Calculated properties

ordered Hf₀.₅Zr₀.₅Ni₃ (space group P6₃/mmc, No. 194)
functional: r²SCAN
Hf 5d partial density of states at the Fermi level per eV per Hf atom: 0.098
Zr 4d partial density of states at the Fermi level per eV per Zr atom: 0.13
Ni 3d partial density of states at the Fermi level per eV per Ni atom: 0.12

Y₂NiGa₇ (space group P4mm, No. 99)
functional: r²SCAN
Y 4d partial density of states at the Fermi level per eV per Y atom: 0.31
Ni 3d partial density of states at the Fermi level per eV per Ni atom: 0.25
Ga 4s partial density of states at the Fermi level per eV per Ga atom: 0.046
Ga 4p partial density of states at the Fermi level per eV per Ga atom: 0.15